DFT results

Crystal & Space group & Case & Method & Mean atomic volume [Å³ per atom] \\
\hline
MoGeO2 & R-3m, no. 166 & -2% uniaxial strain along [11-20] & HSE12s & 11 \\